Relaxed structures from a DFT study of these cases:
- C on O's site with added H near the interface of amorphous HfO2 on amorphous InGa3Zn2O8
- C on O's site near the interface of amorphous HfO2 on amorphous InGa3Zn2O8

They can include metastable forms and reference structures, such as a clean host or a free molecule. Learned potentials proposed many of the starting structures, and made any amorphous part.

A periodic cell (CGa30Hf40In10O159Zn20, charge +4), relaxed in r2SCAN:
260
Lattice="11 0 0 0 11 0 0 0 25.96" pbc="T T T"
O 8.242 1.282 0.028
Ga 0.88 4.854 0.177
O 0.664 1.285 0.369
Ga 1.907 9.336 0.481
O 0.73 7.956 0.633
O 4.347 0.014 0.705
O 4.596 5.724 0.732
Zn 4.783 1.949 0.947
O 3.565 8.473 0.887
O 10.213 5.866 0.968
In 9.798 2.364 1.102
O 7.749 9.852 1.361
Zn 7.146 0.768 1.581
In 9.884 9.904 1.634
O 1.802 5.534 1.658
O 7.3 5.951 1.699
Zn 7.046 7.979 1.804
O 1.12 10.309 1.926
Ga 1.43 1.286 2.119
O 6.26 2.663 2.138
Zn 5.732 4.611 2.078
Ga 4.553 9.731 2.092
O 3.224 2.046 2.234
O 0.644 3.049 2.293
In 3.507 6.767 2.337
Ga 0.457 6.901 2.25
Zn 2.618 3.904 2.534
Ga 8.973 5.537 2.493
O 9.752 8.013 2.526
O 9.625 0.743 2.567
O 9.084 3.659 2.706
O 5.275 8.07 2.932
O 5.862 0.037 3.001
O 1.844 7.821 3.108
O 4.19 5.001 3.379
O 3.408 10.134 3.533
Zn 4.122 0.954 3.594
Zn 7.652 2.666 3.592
O 10.665 5.781 3.595
Ga 1.634 9.582 3.636
Ga 0.035 3.998 3.766
O 1.316 0.902 4.042
O 8.227 6.132 4.188
Ga 7.051 10.615 4.353
O 1.953 3.992 4.492
O 7.454 8.834 4.471
In 9.473 7.812 4.594
O 0.024 9.501 4.635
In 10.291 0.623 4.654
Ga 5.805 7.933 4.741
O 8.225 1.032 4.861
O 6.657 3.551 4.944
Ga 3.393 5.078 5.127
O 10.513 2.931 5.199
Ga 7.269 5.187 5.374
O 2.783 6.719 5.36
O 3.884 1.488 5.526
In 1.709 2.271 5.635
O 5.79 6.299 5.571
O 6.278 0.036 5.931
Zn 5.309 2.929 6.14
O 4.765 8.618 6.17
C 3.606 0.56 6.464
O 9.771 7.848 6.621
O 10.722 0.303 6.714
O 3.926 4.148 6.658
Zn 0.169 9.31 6.738
Ga 7.653 1.056 6.788
Ga 3.241 7.634 6.801
O 2.466 0.605 6.933
Ga 10.359 3.427 7.014
Ga 5.008 10.247 6.951
O 7.827 5.225 7.166
O 1.969 8.784 7.412
O 6.368 2.2 7.537
O 1.078 2.959 7.485
Zn 5.903 6.419 7.519
O 9.029 2.302 7.645
O 10.354 5.121 7.702
Ga 9.085 6.599 7.786
O 8.257 10.694 7.958
O 3.972 6.564 8.188
Ga 9.922 0.394 8.401
O 7.345 7.51 8.402
Ga 3.931 4.429 8.569
O 5.719 10.316 8.607
In 7.602 3.602 8.676
Zn 1.903 1.939 8.826
O 0.006 9.801 8.875
O 5.801 4.872 9.036
Ga 7.305 9.337 8.959
Zn 5.472 1.322 9.142
O 3.818 2.595 9.059
Zn 0.526 5.468 9.132
Ga 1.959 9.509 9.141
O 10.001 6.936 9.534
O 3.647 8.821 9.62
O 2.39 5.202 9.658
O 2.079 0.208 9.852
Ga 3.157 7.017 9.964
O 7.037 2.076 10.118
O 9.767 1.071 10.191
Ga 10.39 8.686 10.198
In 6.365 6.533 10.287
O 8.672 9.404 10.346
O 1.438 7.907 10.423
O 8.55 4.315 10.538
O 6.277 8.684 10.611
O 1.33 2.502 10.66
Ga 4.729 9.698 10.826
O 4.954 0.501 10.881
Ga 8.08 0.815 11.039
Zn 0.556 0.473 11.082
O 0.05 4.808 11.068
Ga 9.494 5.942 11.144
In 3.36 1.692 11.168
O 4.48 6.466 11.173
Ga 1.824 4.174 11.325
O 7.947 6.828 11.507
Zn 7.043 3.428 11.607
O 3.568 3.72 11.724
In 10.018 2.982 11.837
Ga 7.74 8.745 11.882
O 0.023 9.522 11.877
O 7.421 10.641 12.321
Ga 4.401 5.143 12.448
Ga 1.119 7.963 12.357
O 8.129 2.048 12.52
O 4.269 9.181 12.539
O 10.493 6.934 12.568
O 10.824 1.258 12.755
O 6.086 4.457 12.779
O 2.144 6.364 12.809
O 2.59 0.785 12.875
O 1.28 3.671 13.169
Zn 10.288 10.431 13.444
O 9.705 4.217 13.556
O 7.532 8.289 13.646
Hf 0.33 5.438 13.725
Zn 5.729 8.935 13.718
Zn 3.122 10.135 13.699
Hf 7.308 0.857 14.114
Hf 1.396 1.86 14.054
O 1.787 8.586 14.096
O 4.263 5.372 14.307
O 5.614 2.109 14.635
Zn 8.326 6.878 14.675
Hf 3.091 7.019 14.73
O 8.864 10.727 14.73
Hf 5.776 4.134 14.89
O 0.526 10.983 15.033
O 4.8 8.024 15.14
O 7.461 5.109 15.231
O 5.98 10.571 15.16
O 8.341 2.189 15.322
O 1.645 5.633 15.315
O 2.837 2.379 15.441
O 10.097 5.959 15.361
O 0.071 2.45 15.54
O 3.179 10.568 15.585
Hf 9.253 4.029 15.689
Hf 9.86 0.91 16.073
Hf 4.474 1.039 16.056
Hf 1.346 9.547 16.269
O 7.727 7.617 16.416
O 2.5 7.713 16.612
Hf 6.084 8.884 16.588
O 10.841 8.086 16.671
O 5.508 4.105 16.883
O 10.955 4.211 17.04
Hf 0.679 6.254 17.029
Hf 1.778 3.087 17.093
O 10.294 10.414 17.419
O 5.881 1.267 17.516
O 8.448 4.408 17.524
O 5.353 7.264 17.642
Hf 6.874 5.785 17.745
O 3.484 2.005 17.839
Hf 9.105 8.511 17.767
O 7.544 9.843 17.795
O 9.437 1.861 17.854
O 2.143 10.091 17.948
O 2.182 4.891 17.984
O 4.926 9.791 18.006
O 1.007 1.807 18.408
Hf 3.575 8.162 18.455
Hf 5.293 2.97 18.68
Hf 9.999 3.696 18.848
O 8.214 6.922 18.791
O 10.719 5.831 18.866
O 1.586 7.58 18.992
Hf 6.379 0.042 19.191
Hf 10.048 0.438 19.214
Hf 2.662 0.581 19.289
O 6.019 4.912 19.314
O 10.112 8.553 19.522
O 6.889 2.181 19.726
O 3.754 6.548 19.698
Hf 1.739 5.673 19.901
O 4.617 0.974 19.955
O 3.211 9.493 20.116
O 8.331 10.864 20.097
O 8.783 4.554 20.168
O 0.764 10.892 20.164
O 0.674 3.928 20.255
O 9.835 2.116 20.415
O 4.237 3.478 20.362
Hf 9.463 6.508 20.442
Hf 0.954 8.849 20.526
O 6.139 9.784 20.892
O 2.362 1.692 21.082
Hf 4.735 5.364 21.103
Hf 7.636 3.252 21.274
O 0.398 6.841 21.255
O 8.102 7.717 21.346
Hf 0.537 2.325 21.498
O 2.626 5.564 21.721
Hf 4.376 9.074 21.842
Hf 8.079 9.664 21.771
Hf 4.232 2.04 21.931
O 6.639 4.906 21.905
O 10.266 9.551 21.877
O 5.301 7.196 22.003
O 2.303 8.445 22.146
O 9.132 5.647 22.419
O 4.252 -0.001 22.51
O 6.253 2.143 22.5
O 4.255 3.979 22.841
O 8.722 2.792 22.942
Hf 7.242 6.656 22.897
Hf 1.649 6.763 23.039
O 0.481 3.479 23.119
O 0.456 0.943 23.204
O 7.168 8.709 23.461
O 8.661 10.764 23.493
Hf 10.663 10.175 23.685
Hf 9.666 4.376 23.87
O 0.294 8.21 23.87
O 3.197 1.75 24.011
O 4.312 8.956 24
Hf 7.152 2.18 24.385
O 5.82 5.933 24.433
O 3.127 6.343 24.39
O 0.331 5.779 24.502
Hf 3.974 10.906 24.54
Hf 1.293 2.181 24.643
O 6.136 0.297 24.732
Hf 4.157 4.452 24.721
O 8.507 6.575 24.673
O 2.001 10.323 24.928
O 8.039 3.917 25.066
Hf 7.505 9.871 25.103
Hf 4.669 7.446 25.263
Hf 10.236 7.353 25.332
O 5.451 2.987 25.363
O 10.689 3.49 25.541
O 2.357 3.815 25.489
O 9.632 9.411 25.486
Zn 7.237 5.511 25.782
O 6.325 8.338 25.951

A periodic cell (CGa30Hf40In10O159Zn20, charge +3, net moment 1 μB), relaxed in r2SCAN:
260
Lattice="11 0 0 0 11 0 0 0 25.96" pbc="T T T"
Ga 0.876 4.853 0.184
O 0.673 1.288 0.356
Ga 1.907 9.334 0.475
O 0.743 7.942 0.624
O 4.324 0.014 0.685
O 4.598 5.721 0.716
O 3.568 8.474 0.872
Zn 4.823 1.928 0.959
O 10.222 5.859 0.96
In 9.794 2.366 1.09
O 7.753 9.838 1.345
Zn 7.244 0.773 1.638
In 9.885 9.893 1.641
O 1.81 5.532 1.657
O 7.303 5.956 1.697
Zn 7.041 7.979 1.801
O 1.114 10.311 1.914
Ga 1.45 1.29 2.107
O 6.282 2.67 2.122
Zn 5.741 4.611 2.1
Ga 4.556 9.741 2.084
O 3.236 2.047 2.231
O 0.645 3.044 2.279
In 3.513 6.769 2.33
Ga 0.467 6.901 2.256
O 9.544 0.747 2.546
Zn 2.627 3.902 2.538
Ga 8.979 5.546 2.496
O 9.758 7.998 2.518
O 9.094 3.667 2.701
O 5.27 8.072 2.921
O 5.865 0.036 2.988
O 1.854 7.83 3.101
O 4.189 5.01 3.379
O 3.406 10.148 3.518
Zn 4.141 0.962 3.598
Zn 7.662 2.671 3.597
O 10.674 5.778 3.591
Ga 1.635 9.592 3.634
Ga 0.03 3.99 3.757
O 1.297 0.897 4.025
O 8.231 6.136 4.187
Ga 7.054 10.62 4.351
O 1.954 3.977 4.485
O 7.449 8.833 4.463
In 10.274 0.613 4.649
In 9.464 7.824 4.597
O 0.022 9.499 4.628
Ga 5.798 7.939 4.736
O 8.216 1.048 4.876
O 6.637 3.565 4.923
Ga 3.383 5.074 5.13
O 10.507 2.933 5.199
Ga 7.263 5.194 5.369
O 2.738 6.701 5.382
O 3.873 1.484 5.529
In 1.692 2.256 5.631
O 5.778 6.303 5.566
O 6.278 0.02 5.934
Zn 5.309 2.932 6.133
O 4.74 8.617 6.16
C 3.601 0.559 6.468
O 9.771 7.857 6.63
O 10.726 0.305 6.714
O 3.925 4.147 6.661
Zn 0.165 9.316 6.739
Ga 7.647 1.055 6.791
Ga 3.225 7.63 6.804
O 2.462 0.607 6.944
Ga 5 10.241 6.949
Ga 10.357 3.438 7.014
O 7.819 5.233 7.163
O 1.962 8.789 7.421
O 6.365 2.202 7.535
O 1.077 2.965 7.481
Zn 5.897 6.418 7.514
O 9.038 2.301 7.66
O 10.347 5.127 7.719
Ga 9.079 6.605 7.785
O 8.257 10.704 7.972
O 3.968 6.571 8.195
Ga 9.921 0.42 8.4
O 7.338 7.521 8.401
Ga 3.928 4.425 8.567
O 5.709 10.319 8.608
In 7.604 3.607 8.675
Zn 1.892 1.942 8.825
O 0.006 9.821 8.89
O 5.795 4.865 9.04
Ga 7.302 9.346 8.96
Zn 5.47 1.323 9.14
O 3.809 2.589 9.067
Zn 0.522 5.493 9.144
Ga 1.955 9.519 9.145
O 9.995 6.943 9.547
O 3.639 8.827 9.632
O 2.386 5.205 9.666
O 2.081 0.216 9.866
Ga 3.155 7.02 9.969
O 7.035 2.076 10.119
O 9.76 1.081 10.209
Ga 10.386 8.695 10.2
In 6.359 6.543 10.272
O 1.431 7.912 10.432
O 8.668 9.41 10.359
O 8.569 4.304 10.558
O 6.275 8.691 10.617
O 1.312 2.51 10.664
Ga 4.728 9.704 10.83
O 4.961 0.505 10.891
Ga 8.068 0.809 11.045
Zn 0.545 0.475 11.081
O 0.06 4.835 11.108
In 3.357 1.691 11.162
Ga 9.487 5.95 11.152
O 4.478 6.474 11.184
Ga 1.827 4.176 11.322
O 7.933 6.823 11.516
Zn 7.042 3.427 11.602
O 3.571 3.719 11.724
In 10.012 2.98 11.817
Ga 7.736 8.741 11.887
O 0.022 9.534 11.887
O 7.414 10.637 12.336
Ga 4.411 5.139 12.444
Ga 1.11 7.973 12.365
O 8.118 2.044 12.529
O 4.266 9.184 12.543
O 10.479 6.951 12.589
O 10.824 1.267 12.765
O 6.088 4.445 12.788
O 2.138 6.382 12.821
O 2.598 0.796 12.883
O 1.3 3.68 13.178
Zn 10.284 10.438 13.449
O 9.716 4.202 13.565
Hf 0.329 5.439 13.716
O 7.529 8.289 13.654
Zn 5.727 8.938 13.718
Zn 3.119 10.141 13.699
Hf 1.395 1.871 14.048
Hf 7.308 0.858 14.117
O 1.785 8.597 14.111
O 4.263 5.371 14.305
O 5.614 2.108 14.642
Zn 8.332 6.879 14.674
Hf 3.089 7.018 14.726
O 8.863 10.727 14.738
Hf 5.775 4.134 14.89
O 0.525 10.983 15.04
O 4.798 8.023 15.141
O 7.46 5.109 15.233
O 5.977 10.57 15.167
O 8.344 2.188 15.328
O 1.642 5.634 15.312
O 2.838 2.378 15.446
O 10.097 5.961 15.361
O 0.079 2.447 15.55
O 3.182 10.568 15.588
Hf 9.257 4.029 15.683
Hf 9.863 0.909 16.077
Hf 4.473 1.039 16.058
Hf 1.35 9.544 16.262
O 7.727 7.618 16.415
O 2.501 7.708 16.613
Hf 6.083 8.883 16.587
O 10.84 8.088 16.671
O 5.508 4.101 16.885
O 10.954 4.212 17.039
Hf 0.677 6.254 17.025
Hf 1.775 3.083 17.092
O 10.286 10.414 17.425
O 5.88 1.263 17.519
O 8.447 4.407 17.521
O 5.353 7.26 17.64
Hf 6.874 5.782 17.744
O 3.483 2.005 17.843
Hf 9.104 8.511 17.768
O 7.541 9.84 17.799
O 9.436 1.86 17.858
O 2.145 10.089 17.945
O 2.181 4.89 17.981
O 4.928 9.785 18.011
O 1.005 1.8 18.405
Hf 3.575 8.16 18.454
Hf 5.293 2.967 18.683
Hf 9.995 3.696 18.845
O 8.212 6.92 18.788
O 10.717 5.832 18.861
O 1.585 7.58 18.991
Hf 6.38 0.04 19.196
Hf 10.05 0.438 19.217
Hf 2.661 0.578 19.289
O 6.019 4.91 19.313
O 10.111 8.55 19.522
O 6.891 2.179 19.722
O 3.754 6.547 19.698
Hf 1.738 5.673 19.897
O 4.616 0.972 19.954
O 3.209 9.492 20.115
O 8.334 10.863 20.098
O 0.672 3.929 20.246
O 8.778 4.553 20.16
O 0.766 10.887 20.163
O 9.834 2.117 20.417
O 4.238 3.478 20.363
Hf 9.463 6.506 20.439
Hf 0.954 8.845 20.528
O 6.142 9.786 20.899
O 2.359 1.698 21.075
Hf 4.734 5.362 21.108
Hf 7.635 3.252 21.274
O 0.399 6.837 21.25
O 8.102 7.716 21.339
Hf 0.534 2.331 21.5
O 2.624 5.558 21.716
Hf 4.374 9.073 21.841
Hf 8.088 9.661 21.776
Hf 4.229 2.042 21.935
O 6.639 4.905 21.903
O 10.276 9.547 21.878
O 5.305 7.197 22
O 2.302 8.439 22.143
O 9.133 5.645 22.403
O 6.251 2.139 22.486
O 4.239 10.998 22.5
O 4.258 3.983 22.843
O 8.714 2.805 22.943
Hf 7.249 6.655 22.897
Hf 1.648 6.755 23.041
O 0.473 3.49 23.111
O 0.453 0.949 23.197
O 7.198 8.701 23.468
O 8.672 10.764 23.487
Hf 10.676 10.171 23.69
Hf 9.652 4.391 23.882
O 0.292 8.2 23.864
O 3.189 1.749 23.997
O 4.315 8.957 23.99
Hf 7.147 2.172 24.383
O 5.83 5.932 24.427
O 3.134 6.346 24.376
O 0.334 5.777 24.5
Hf 3.963 10.904 24.534
Hf 1.289 2.192 24.635
O 6.122 0.29 24.703
Hf 4.162 4.451 24.73
O 8.528 6.522 24.663
O 1.983 10.306 24.906
O 8.04 3.898 25.086
Hf 7.508 9.89 25.11
O 5.45 2.976 25.348
Hf 4.676 7.448 25.26
Hf 10.239 7.352 25.337
O 10.689 3.489 25.532
O 2.355 3.821 25.477
O 9.64 9.404 25.478
Zn 7.23 5.496 25.789
O 8.245 1.248 25.949
O 6.333 8.338 25.933

A periodic cell (CGa30Hf40In10O159Zn20, charge +3, net moment 1 μB), relaxed in r2SCAN:
260
Lattice="11 0 0 0 11 0 0 0 25.96" pbc="T T T"
O 8.223 1.316 0.015
Ga 0.858 4.855 0.207
O 0.612 1.31 0.389
Ga 1.855 9.347 0.486
O 0.671 7.973 0.643
O 4.286 0.006 0.69
O 4.515 5.758 0.792
Zn 4.767 1.909 0.99
O 10.193 5.846 0.968
O 3.477 8.468 0.951
In 9.754 2.404 1.107
O 7.717 9.844 1.318
Zn 7.198 0.767 1.618
In 9.84 9.913 1.612
O 1.768 5.554 1.72
O 7.274 5.969 1.699
Zn 7.028 7.979 1.719
O 1.038 10.345 1.894
Zn 5.704 4.617 2.007
Ga 1.428 1.313 2.091
O 6.231 2.668 2.123
Ga 4.495 9.766 2.093
O 3.195 2.019 2.243
Ga 0.387 6.926 2.243
O 0.629 3.073 2.321
O 9.457 0.762 2.535
Zn 2.65 3.889 2.526
Ga 8.931 5.513 2.514
In 3.42 6.793 2.495
O 9.623 7.989 2.458
O 8.969 3.653 2.66
O 5.251 8.078 2.893
O 5.807 0.046 2.982
O 1.679 7.914 3.158
O 4.228 4.879 3.351
O 3.352 10.136 3.528
Zn 7.525 2.753 3.602
O 10.62 5.795 3.601
Ga 1.526 9.709 3.631
Zn 4.055 0.969 3.763
Ga 0.153 4.067 3.809
O 1.248 0.846 4.007
O 8.18 6.096 4.233
Ga 6.908 10.632 4.387
In 9.37 7.85 4.519
O 7.382 8.874 4.543
O 10.812 9.595 4.538
In 10.181 0.73 4.577
O 1.97 4.015 4.583
Ga 5.8 7.873 4.647
O 8.108 1.005 4.901
O 3.155 6.741 4.866
O 10.475 2.91 5.09
O 6.647 3.486 5.112
Ga 3.538 4.986 5.123
O 3.78 1.674 5.511
Ga 7.253 5.142 5.474
In 1.795 2.142 5.617
O 5.811 6.292 5.55
O 6.038 0.111 5.925
Zn 5.104 2.88 6.195
O 4.787 8.522 6.223
O 2.176 9.627 6.244
Ga 3.018 7.788 6.269
O 9.785 7.894 6.524
O 10.83 0.443 6.646
Zn 10.938 9.45 6.641
Ga 7.504 1.103 6.746
O 4.054 4.453 6.826
Ga 10.339 3.439 6.867
Ga 4.823 10.287 6.97
C 2.84 10.349 7.068
O 7.836 5.213 7.249
O 10.43 5.196 7.291
Zn 5.753 6.999 7.344
O 1.044 2.907 7.366
O 6.3 2.25 7.583
O 9.023 2.33 7.58
Ga 9.073 6.624 7.655
O 1.998 7.385 7.701
O 8.305 10.742 7.785
O 7.39 7.637 8.195
Ga 9.912 0.59 8.271
Zn 0.869 5.838 8.296
O 5.72 10.39 8.576
In 7.62 3.605 8.685
O 0.238 9.823 8.687
Ga 4.135 4.627 8.795
O 4.505 6.65 8.805
Ga 7.408 9.411 8.829
Ga 2.033 10.371 8.875
Zn 1.726 2.629 9.049
O 3.75 2.797 9.13
Zn 5.436 1.498 9.168
O 10.147 6.881 9.258
Ga 2.803 7.371 9.453
O 3.362 9.192 9.507
O 5.938 4.622 9.558
O 2.346 5.433 9.582
O 1.895 0.778 9.972
Ga 10.646 8.66 10.036
O 9.863 1.032 10.078
O 7.103 2.033 10.108
O 8.871 9.331 10.121
In 6.256 6.63 10.173
O 8.79 4.152 10.439
O 6.357 8.807 10.443
O 1.305 7.824 10.589
Ga 4.8 9.861 10.566
Ga 9.493 5.851 10.719
O 4.791 0.678 10.76
O 1.137 3.117 10.793
Ga 8.25 0.909 11.027
Zn 0.447 0.422 11.172
In 3.277 2.001 11.23
O 8.072 6.855 11.191
Ga 1.816 4.791 11.444
Zn 7.198 3.464 11.585
O 3.543 4.04 11.64
O 10.925 5.275 11.688
Ga 7.89 8.81 11.661
O 4.985 6.718 11.838
O 0.019 9.575 11.843
In 10.244 3.111 12.035
O 7.63 10.652 12.217
O 4.473 9.404 12.334
O 8.304 2.08 12.507
Ga 4.692 5.082 12.538
Ga 1.088 8.015 12.486
O 10.943 1.268 12.834
O 2.06 6.298 12.804
O 2.781 0.91 12.917
O 6.211 4.173 12.971
Zn 5.616 8.064 13.138
O 1.266 3.697 13.341
O 10.527 7.375 13.378
O 7.518 8.203 13.354
Zn 10.333 10.383 13.476
Zn 3.403 10.202 13.633
O 9.674 4.16 13.817
Hf 0.209 5.489 13.879
O 2.075 8.609 14.021
Hf 7.374 0.801 14.106
Hf 1.535 1.911 14.123
O 4.259 5.249 14.368
Zn 8.913 7.448 14.549
O 5.695 2.028 14.703
Hf 3.134 6.923 14.712
O 8.88 10.645 14.734
O 4.883 7.958 14.915
O 0.506 10.786 15.034
Hf 5.699 4.016 15.054
O 6.075 10.604 15.239
O 8.434 2.112 15.343
O 1.625 5.664 15.36
O 3.009 2.428 15.493
O 3.251 10.568 15.515
O 7.301 5.048 15.595
O 10.037 5.928 15.61
O 0.375 2.175 15.771
Hf 9.098 4.064 15.823
Hf 9.912 0.829 16.105
Hf 4.567 0.973 16.113
O 7.927 7.872 16.136
Hf 1.517 9.456 16.17
Hf 6.14 8.858 16.406
O 2.677 7.686 16.583
O 10.957 8.088 16.683
O 5.366 3.957 17.027
O 10.929 4.106 17.058
Hf 0.65 6.188 17.079
Hf 1.807 2.98 17.158
O 5.448 7.192 17.518
O 10.13 10.367 17.493
O 5.939 1.219 17.59
O 8.408 4.26 17.735
Hf 9.112 8.486 17.732
Hf 6.828 5.631 17.791
O 9.5 1.818 17.88
O 3.478 1.858 17.883
O 4.912 9.733 17.881
O 7.472 9.7 17.857
O 2.126 10.079 17.9
O 2.162 4.819 18.003
Hf 3.663 8.088 18.421
O 1.027 1.783 18.582
O 8.217 6.844 18.678
Hf 5.264 2.843 18.789
Hf 10.032 3.634 18.905
O 10.73 5.749 18.907
O 1.637 7.503 18.968
Hf 10.062 0.408 19.25
Hf 6.387 10.935 19.179
Hf 2.668 0.487 19.316
O 6.049 4.78 19.41
O 10.122 8.42 19.526
O 3.825 6.461 19.659
O 6.898 2.103 19.803
Hf 1.769 5.61 19.907
O 4.624 0.926 19.984
O 3.253 9.416 20.084
O 8.331 10.797 20.081
O 0.771 10.784 20.178
O 0.717 3.894 20.329
O 8.851 4.519 20.295
O 4.167 3.432 20.417
Hf 9.452 6.491 20.443
O 9.842 2.068 20.465
Hf 0.955 8.762 20.488
O 6.112 9.712 20.869
O 2.37 1.572 21.141
Hf 4.739 5.315 21.144
Hf 7.612 3.232 21.292
O 0.394 6.778 21.262
O 8.043 7.663 21.325
Hf 0.567 2.268 21.504
O 2.655 5.578 21.73
Hf 8.057 9.616 21.752
Hf 4.366 9.029 21.858
O 10.23 9.487 21.866
Hf 4.219 1.993 21.972
O 6.631 4.887 21.976
O 5.267 7.156 22.021
O 2.282 8.42 22.127
O 6.229 2.135 22.544
O 9.121 5.709 22.546
O 4.273 10.953 22.531
O 8.711 2.75 22.949
O 4.229 3.951 22.881
Hf 7.202 6.664 22.942
Hf 1.626 6.749 23.044
O 0.516 3.442 23.127
O 0.423 0.926 23.225
O 7.056 8.735 23.407
O 8.636 10.72 23.465
Hf 10.634 10.147 23.662
Hf 9.7 4.301 23.831
O 0.291 8.196 23.876
O 3.189 1.722 24.024
O 4.219 8.909 24.026
Hf 7.116 2.204 24.418
O 3.075 6.311 24.414
O 0.3 5.765 24.514
O 5.765 5.931 24.488
Hf 3.954 10.864 24.551
O 6.116 0.297 24.749
Hf 1.288 2.151 24.66
Hf 4.129 4.444 24.748
O 8.376 6.806 24.766
O 1.954 10.344 24.94
O 8.042 3.97 25.029
Hf 7.472 9.854 25.067
Hf 10.205 7.346 25.325
Hf 4.58 7.424 25.342
O 5.433 3 25.409
O 10.679 3.487 25.541
O 2.335 3.795 25.54
O 9.625 9.434 25.468
Zn 7.246 5.537 25.778
O 6.217 8.393 25.934
